Relaxed structures from a DFT study of interstitial F at the As core of the 30° Shockley partial in GaAs (F-43m)

They can include metastable forms and reference structures, such as a clean host or a free molecule. Learned potentials proposed many of the starting structures, and made any amorphous part.

The defect in the dipole's cell (As288FGa288, charge -1), relaxed in r2SCAN:
577
Lattice="21.4436 -19.6645 0.9696 20.3312 19.6645 -0.8532 0 0 16.0337" pbc="T T T"
As 12.498 9.416 -0.362
Ga 28.722 10.229 -0.286
As 17.196 6.135 -0.183
As 24.15 6.123 -0.152
Ga 19.515 6.944 -0.151
Ga 26.456 6.939 -0.205
As 19.491 9.398 -0.164
As 26.426 9.389 -0.209
Ga 14.831 10.22 -0.234
Ga 21.808 10.215 -0.158
As 14.857 12.68 -0.206
Ga 24.125 13.497 -0.152
As 21.912 2.852 -0.07
Ga 17.26 3.682 -0.114
Ga 24.216 3.671 -0.097
As 21.813 12.669 -0.123
Ga 17.188 13.49 -0.132
As 24.162 15.949 -0.078
Ga 22.024 0.4 0.047
As 17.252 15.945 -0.047
Ga 19.585 16.778 -0.021
As 12.984 -0.451 0.142
Ga 15.221 0.411 0.071
Ga 26.86 -2.857 0.237
Ga 12.988 -2.907 0.299
As 31.642 -3.584 0.394
Ga 10.736 -6.315 0.481
Ga 31.622 -6.066 0.494
As 10.767 -3.914 0.499
As 8.392 -7.004 0.595
Ga 6.111 -2.797 0.717
As 6.234 -0.338 0.662
Ga 33.999 -2.807 0.86
Ga 3.983 0.409 0.963
As 41.217 -0.424 1.101
Ga 38.932 0.411 1.161
As 4.225 2.871 1.2
As 34.16 -0.365 1.278
Ga 6.587 3.666 1.253
As 6.641 6.133 1.357
Ga 34.489 3.746 1.505
As 34.527 6.188 1.536
Ga 8.981 6.929 1.552
Ga 11.327 10.255 1.616
As 11.423 2.803 1.674
As 32.189 2.995 1.674
As 13.688 6.129 1.72
Ga 29.908 6.998 1.672
As 29.891 9.436 1.694
As 9.587 -0.644 1.827
Ga 13.735 3.668 1.798
As 27.621 6.135 1.79
Ga 16.014 6.945 1.805
As 16.001 9.402 1.784
As 22.962 9.391 1.842
Ga 18.326 10.215 1.838
Ga 25.271 10.207 1.803
As 25.264 12.657 1.833
As 18.435 2.857 1.914
As 25.381 2.856 1.911
Ga 20.744 3.672 1.922
Ga 27.678 3.679 1.85
As 20.68 6.125 1.862
Ga 22.991 6.939 1.853
As 18.342 12.671 1.874
Ga 20.663 13.491 1.891
As 30.041 -0.408 1.954
Ga 25.518 0.404 2.01
As 20.715 15.945 1.974
Ga 23.035 16.778 1.95
As 16.288 -0.416 2.128
As 23.218 -0.419 2.05
Ga 11.774 0.384 2.08
Ga 18.581 0.408 2.078
As 18.73 -16.789 2.208
Ga 21.045 -15.96 2.173
As 21.107 -13.504 2.25
As 21.043 -3.685 2.193
Ga 16.409 -2.868 2.225
Ga 23.354 -2.869 2.193
Ga 16.499 -12.67 2.312
Ga 23.43 -12.687 2.258
As 16.502 -10.22 2.336
As 23.45 -10.229 2.288
Ga 18.811 -9.406 2.291
Ga 25.775 -9.413 2.33
As 18.789 -6.953 2.276
As 25.766 -6.956 2.306
Ga 21.1 -6.138 2.258
As 14.118 -3.706 2.315
As 28.051 -3.678 2.285
Ga 30.372 -2.821 2.32
Ga 14.157 -6.158 2.358
Ga 28.092 -6.134 2.377
Ga 9.563 -3.027 2.433
Ga 32.168 0.655 2.376
As 30.448 -10.257 2.482
Ga 11.879 -9.446 2.472
As 11.866 -7.008 2.506
As 32.792 -6.933 2.535
Ga 7.231 -6.183 2.609
As 7.243 -3.742 2.653
Ga 7.434 0.392 2.673
Ga 35.134 -6.149 2.756
As 35.19 -3.691 2.842
Ga 37.547 -2.89 2.936
As 2.848 -0.424 2.961
Ga 0.564 0.418 3.027
As 37.786 -0.436 3.146
Ga 35.505 0.366 3.244
As 7.794 2.803 3.245
As 35.615 2.855 3.46
Ga 10.162 3.573 3.599
As 10.161 6.065 3.59
Ga 33.38 6.986 3.563
As 12.493 9.404 3.648
Ga 31.083 3.847 3.689
As 31.05 6.261 3.679
Ga 12.488 6.926 3.697
Ga 28.736 10.231 3.717
As 14.925 2.852 3.849
As 28.84 2.861 3.842
As 17.189 6.125 3.827
Ga 26.464 6.951 3.8
As 19.49 9.394 3.844
As 26.432 9.401 3.797
Ga 14.824 10.219 3.776
As 14.846 12.683 3.805
As 21.917 2.855 3.936
Ga 17.249 3.67 3.897
Ga 24.219 3.673 3.91
As 24.159 6.126 3.854
Ga 19.51 6.939 3.859
Ga 21.807 10.213 3.85
As 21.818 12.668 3.884
Ga 17.179 13.489 3.88
Ga 24.133 13.492 3.856
As 24.184 15.948 3.927
Ga 22.063 0.404 4.047
Ga 28.912 0.381 3.979
As 17.235 15.944 3.972
Ga 19.566 16.776 3.991
As 19.771 -0.417 4.072
As 26.626 -0.421 4.058
Ga 15.059 0.407 4.099
As 22.189 -16.784 4.169
Ga 17.578 -15.965 4.229
Ga 24.523 -15.958 4.176
As 17.579 -3.691 4.225
As 24.529 -3.69 4.221
Ga 19.879 -2.869 4.19
As 12.74 -0.435 4.211
As 17.64 -13.505 4.298
As 24.587 -13.5 4.265
Ga 19.951 -12.685 4.262
Ga 26.922 -12.69 4.32
As 19.965 -10.227 4.292
As 26.951 -10.225 4.346
Ga 22.282 -9.411 4.288
As 15.329 -6.965 4.346
As 22.265 -6.956 4.272
Ga 17.632 -6.142 4.284
Ga 24.585 -6.143 4.294
Ga 12.942 -2.884 4.308
Ga 26.847 -2.865 4.254
As 13.052 -10.245 4.443
Ga 15.35 -9.413 4.354
As 29.297 -6.932 4.408
As 31.658 -3.583 4.399
Ga 29.284 -9.407 4.458
Ga 10.675 -6.148 4.497
Ga 31.628 -6.066 4.5
As 10.644 -3.676 4.52
As 8.382 -6.987 4.599
Ga 6.174 -2.895 4.713
As 6.413 -0.433 4.792
Ga 34.039 -2.845 4.853
Ga 4.09 0.407 4.934
Ga 32.253 0.65 4.859
As 41.157 -0.424 5.12
Ga 38.869 0.413 5.199
As 4.249 2.868 5.198
Ga 6.602 3.667 5.242
As 34.375 -0.431 5.274
As 6.645 6.134 5.356
Ga 34.511 3.751 5.485
As 34.536 6.191 5.546
As 32.227 2.975 5.638
Ga 8.985 6.924 5.554
Ga 11.326 10.254 5.624
As 11.379 2.78 5.715
As 13.673 6.11 5.734
Ga 29.903 7.007 5.709
As 29.889 9.443 5.712
Ga 13.716 3.644 5.818
Ga 27.67 3.684 5.828
As 27.617 6.14 5.798
Ga 16.004 6.933 5.814
As 15.995 9.393 5.79
Ga 18.323 10.207 5.845
Ga 25.27 10.201 5.814
As 25.258 12.649 5.849
As 30.241 -0.35 5.948
As 18.436 2.857 5.92
As 25.375 2.856 5.92
Ga 20.746 3.671 5.929
As 20.68 6.123 5.869
Ga 22.992 6.936 5.858
As 22.96 9.388 5.85
As 18.342 12.664 5.878
Ga 20.663 13.487 5.895
Ga 23.036 16.782 5.949
Ga 18.593 0.407 6.048
Ga 25.482 0.403 6.049
As 20.718 15.943 5.972
As 16.305 -0.422 6.072
As 23.193 -0.422 6.079
As 18.716 -16.787 6.219
Ga 21.034 -15.958 6.182
As 21.04 -3.687 6.209
Ga 16.411 -2.874 6.218
Ga 23.35 -2.872 6.206
As 21.103 -13.501 6.258
Ga 16.505 -12.667 6.319
Ga 23.424 -12.679 6.266
As 23.45 -10.221 6.295
Ga 18.813 -9.405 6.303
Ga 25.776 -9.404 6.336
As 18.788 -6.953 6.292
As 25.774 -6.945 6.312
Ga 21.099 -6.14 6.271
As 14.12 -3.71 6.294
As 28.074 -3.658 6.289
Ga 30.4 -2.783 6.319
Ga 11.622 0.379 6.283
As 16.505 -10.218 6.35
Ga 11.878 -9.446 6.446
As 11.868 -7.008 6.446
Ga 14.162 -6.161 6.351
Ga 28.104 -6.12 6.384
As 30.449 -10.261 6.488
As 32.788 -6.933 6.545
Ga 7.229 -6.207 6.631
Ga 9.523 -3.006 6.636
As 7.223 -3.769 6.712
Ga 35.129 -6.148 6.776
As 35.174 -3.689 6.878
As 2.868 -0.417 6.913
Ga 7.338 0.43 6.931
Ga 37.526 -2.879 6.956
Ga 0.581 0.418 6.988
As 37.704 -0.419 7.197
As 9.51 -0.613 7.264
Ga 35.41 0.443 7.332
As 7.75 2.853 7.277
As 35.6 2.9 7.481
Ga 10.14 3.595 7.634
As 10.15 6.078 7.604
Ga 33.373 6.993 7.569
Ga 31.085 3.73 7.675
As 31.069 6.182 7.677
Ga 12.483 6.929 7.709
As 12.491 9.405 7.656
Ga 28.724 10.225 7.729
As 28.813 2.886 7.84
As 17.192 6.131 7.834
Ga 26.457 6.938 7.811
As 26.427 9.388 7.807
Ga 14.826 10.213 7.783
As 14.854 12.675 7.81
Ga 28.999 0.442 7.913
As 14.942 2.85 7.859
As 21.912 2.851 7.947
Ga 17.254 3.68 7.902
Ga 24.217 3.671 7.92
As 24.151 6.122 7.865
Ga 19.513 6.941 7.866
As 19.488 9.394 7.853
Ga 21.804 10.209 7.859
As 21.806 12.663 7.894
Ga 17.186 13.487 7.884
Ga 24.117 13.482 7.867
As 24.139 15.934 7.94
As 26.699 -0.408 8.034
As 17.25 15.942 7.969
Ga 19.581 16.777 7.995
As 19.724 -0.416 8.088
Ga 15.208 0.411 8.08
Ga 22.024 0.4 8.066
As 22.19 -16.785 8.168
Ga 17.58 -15.96 8.245
Ga 24.521 -15.959 8.176
As 17.562 -3.685 8.236
As 24.54 -3.683 8.227
Ga 19.865 -2.867 8.199
As 12.964 -0.456 8.174
As 17.64 -13.502 8.31
As 24.587 -13.501 8.263
Ga 19.952 -12.684 8.273
Ga 26.92 -12.688 8.32
As 19.97 -10.227 8.301
As 26.949 -10.224 8.35
Ga 22.286 -9.41 8.299
As 22.272 -6.954 8.28
Ga 17.619 -6.139 8.294
Ga 24.591 -6.138 8.301
Ga 12.985 -2.916 8.313
Ga 26.86 -2.857 8.254
Ga 15.338 -9.411 8.363
As 15.313 -6.96 8.357
As 29.293 -6.936 8.417
As 31.642 -3.585 8.411
As 13.03 -10.223 8.45
Ga 29.284 -9.412 8.465
Ga 10.73 -6.301 8.493
Ga 31.622 -6.067 8.511
As 10.755 -3.893 8.507
As 8.393 -7.009 8.609
Ga 6.1 -2.881 8.73
Ga 33.999 -2.807 8.877
As 6.158 -0.416 8.877
Ga 3.916 0.434 8.979
As 41.215 -0.424 9.109
Ga 38.929 0.411 9.173
As 4.214 2.884 9.213
As 34.161 -0.365 9.294
Ga 6.57 3.703 9.267
As 6.63 6.159 9.37
Ga 34.489 3.746 9.522
As 34.528 6.188 9.553
Ga 8.98 6.926 9.575
Ga 11.326 10.253 9.634
As 11.415 2.804 9.71
As 32.189 2.996 9.691
As 13.684 6.127 9.74
Ga 29.908 6.998 9.689
As 29.891 9.436 9.711
As 9.568 -0.613 9.792
Ga 13.73 3.668 9.823
As 27.621 6.136 9.807
Ga 16.011 6.943 9.823
As 15.998 9.4 9.801
Ga 25.271 10.204 9.82
As 18.431 2.856 9.93
As 25.381 2.857 9.928
Ga 20.742 3.671 9.938
Ga 27.678 3.68 9.867
As 20.678 6.123 9.879
Ga 22.991 6.937 9.869
As 22.961 9.389 9.859
Ga 18.323 10.212 9.855
As 18.338 12.668 9.89
As 25.263 12.652 9.851
Ga 20.659 13.488 9.909
As 30.041 -0.407 9.971
Ga 25.519 0.404 10.027
As 20.708 15.943 9.992
Ga 23.025 16.777 9.974
As 16.273 -0.414 10.142
As 23.219 -0.419 10.067
Ga 11.752 0.39 10.111
Ga 18.571 0.407 10.092
As 18.73 -16.79 10.224
Ga 21.043 -15.96 10.19
As 21.043 -3.686 10.211
Ga 16.406 -2.866 10.24
Ga 23.354 -2.87 10.21
As 21.107 -13.503 10.266
Ga 16.5 -12.67 10.329
Ga 23.428 -12.687 10.275
As 23.45 -10.228 10.305
Ga 18.812 -9.406 10.309
Ga 25.773 -9.411 10.344
As 18.79 -6.954 10.294
As 25.766 -6.954 10.321
Ga 21.101 -6.138 10.276
As 14.115 -3.703 10.332
As 28.051 -3.677 10.301
Ga 30.372 -2.82 10.337
As 16.503 -10.22 10.354
Ga 14.155 -6.156 10.374
Ga 28.092 -6.133 10.393
Ga 9.552 -2.999 10.438
Ga 32.169 0.655 10.392
As 30.448 -10.259 10.499
Ga 11.877 -9.44 10.486
As 11.862 -6.999 10.517
As 32.792 -6.934 10.551
Ga 7.236 -6.2 10.628
As 7.248 -3.762 10.675
Ga 35.134 -6.15 10.773
Ga 7.505 0.427 10.821
As 35.189 -3.692 10.859
Ga 37.546 -2.89 10.953
As 2.818 -0.422 10.983
Ga 0.54 0.418 11.043
As 37.787 -0.437 11.162
As 7.765 2.852 11.241
Ga 35.506 0.366 11.26
As 35.616 2.855 11.477
Ga 10.146 3.55 11.647
As 10.16 6.055 11.608
Ga 33.38 6.989 11.578
Ga 31.083 3.848 11.706
As 31.05 6.262 11.697
Ga 12.483 6.926 11.718
As 12.492 9.404 11.665
Ga 28.737 10.229 11.736
As 17.188 6.124 11.843
Ga 26.464 6.951 11.817
As 26.432 9.401 11.815
Ga 14.824 10.219 11.793
As 14.846 12.683 11.822
As 14.924 2.855 11.87
As 28.84 2.862 11.859
Ga 17.247 3.669 11.913
Ga 24.218 3.672 11.926
As 24.158 6.126 11.871
Ga 19.509 6.937 11.875
As 19.488 9.392 11.861
Ga 21.805 10.209 11.867
As 21.813 12.663 11.901
Ga 17.178 13.489 11.898
Ga 24.126 13.483 11.874
As 24.173 15.935 11.945
Ga 28.912 0.381 11.996
As 21.916 2.854 11.952
As 17.234 15.944 11.99
Ga 19.563 16.776 12.011
As 19.766 -0.417 12.085
As 26.627 -0.421 12.075
Ga 15.043 0.408 12.117
Ga 22.059 0.403 12.061
As 22.184 -16.784 12.188
Ga 17.579 -15.965 12.247
Ga 24.518 -15.958 12.202
As 17.576 -3.689 12.24
As 24.53 -3.691 12.238
Ga 19.877 -2.869 12.206
As 12.723 -0.432 12.233
As 17.64 -13.506 12.315
As 24.584 -13.499 12.282
Ga 19.952 -12.685 12.28
Ga 26.914 -12.677 12.338
As 19.966 -10.228 12.31
Ga 22.283 -9.412 12.306
As 22.266 -6.957 12.289
Ga 17.63 -6.141 12.3
Ga 24.586 -6.144 12.312
Ga 12.938 -2.877 12.325
Ga 26.848 -2.865 12.27
As 26.948 -10.216 12.363
Ga 15.35 -9.411 12.37
As 15.327 -6.964 12.362
As 29.297 -6.93 12.424
As 31.659 -3.582 12.416
As 13.05 -10.242 12.456
Ga 29.284 -9.404 12.474
Ga 10.671 -6.138 12.508
Ga 31.628 -6.065 12.516
As 10.637 -3.663 12.526
As 8.383 -6.99 12.621
Ga 6.164 -2.926 12.729
As 6.322 -0.475 12.784
Ga 34.04 -2.844 12.87
Ga 32.255 0.65 12.876
Ga 4.048 0.409 12.967
F 9.015 0.8 13.034
As 41.151 -0.424 13.144
Ga 38.865 0.413 13.218
As 4.252 2.87 13.219
As 34.378 -0.431 13.291
Ga 6.606 3.693 13.262
As 6.642 6.154 13.371
Ga 34.511 3.752 13.501
As 34.535 6.192 13.561
Ga 8.988 6.932 13.565
Ga 11.327 10.259 13.64
As 11.4 2.785 13.737
As 32.227 2.975 13.655
Ga 29.902 7.007 13.727
As 29.889 9.443 13.732
Ga 13.717 3.651 13.842
Ga 27.669 3.684 13.845
As 13.68 6.117 13.751
As 27.616 6.14 13.816
Ga 16.008 6.938 13.83
As 15.998 9.397 13.807
Ga 25.27 10.203 13.831
As 18.437 2.857 13.935
As 25.374 2.856 13.937
Ga 20.746 3.671 13.945
As 20.681 6.124 13.886
Ga 22.992 6.937 13.875
As 22.961 9.389 13.867
Ga 18.325 10.21 13.862
As 18.343 12.665 13.895
As 25.26 12.65 13.866
Ga 20.663 13.488 13.914
As 30.242 -0.35 13.965
As 20.719 15.942 13.99
Ga 23.036 16.783 13.971
As 16.302 -0.419 14.087
As 23.192 -0.422 14.094
Ga 18.591 0.408 14.062
Ga 25.481 0.403 14.065
As 18.716 -16.788 14.237
Ga 21.034 -15.958 14.204
As 21.039 -3.687 14.225
Ga 16.406 -2.871 14.233
Ga 23.349 -2.872 14.223
As 21.103 -13.501 14.277
Ga 16.505 -12.667 14.335
Ga 23.425 -12.68 14.287
As 23.451 -10.222 14.314
Ga 18.813 -9.405 14.32
As 18.787 -6.952 14.308
As 25.775 -6.946 14.331
Ga 21.099 -6.139 14.288
As 14.116 -3.708 14.31
As 28.074 -3.658 14.306
Ga 30.4 -2.783 14.336
Ga 11.577 0.38 14.296
As 16.504 -10.217 14.366
Ga 25.777 -9.405 14.358
Ga 14.159 -6.159 14.367
Ga 28.104 -6.12 14.401
As 30.45 -10.255 14.503
Ga 11.877 -9.443 14.46
As 11.865 -7.005 14.458
Ga 7.706 0.532 14.542
As 32.789 -6.93 14.562
Ga 7.229 -6.197 14.65
As 7.22 -3.763 14.739
Ga 9.53 -3.033 14.662
Ga 35.13 -6.146 14.793
As 35.175 -3.687 14.895
As 2.856 -0.418 14.95
Ga 37.527 -2.878 14.974
Ga 0.577 0.418 15.014
As 37.705 -0.418 15.218
As 7.786 2.886 15.282
As 9.583 -0.677 15.375
Ga 35.411 0.443 15.351
As 35.6 2.901 15.497
Ga 10.153 3.63 15.629
As 10.165 6.104 15.617
Ga 33.372 6.994 15.584
Ga 31.084 3.729 15.692
As 31.069 6.182 15.694
Ga 12.494 6.944 15.722
Ga 28.998 0.441 15.929
As 14.953 2.851 15.875
As 28.812 2.886 15.856
As 19.724 -0.415 16.103
As 26.698 -0.409 16.051
As 22.193 -16.785 16.188
Ga 24.529 -15.964 16.198
As 24.54 -3.683 16.244
Ga 19.864 -2.866 16.215
Ga 17.579 -15.96 16.263
As 17.639 -13.502 16.327
As 24.589 -13.505 16.284
Ga 19.951 -12.683 16.291
Ga 26.924 -12.695 16.346
As 19.969 -10.226 16.318
Ga 22.286 -9.41 16.316
As 22.271 -6.954 16.297
Ga 17.618 -6.138 16.31
Ga 24.591 -6.138 16.319
As 17.56 -3.685 16.25
As 26.951 -10.229 16.372
Ga 15.337 -9.411 16.379
As 15.312 -6.959 16.373
As 29.293 -6.935 16.434
As 13.029 -10.222 16.465
Ga 29.284 -9.411 16.482
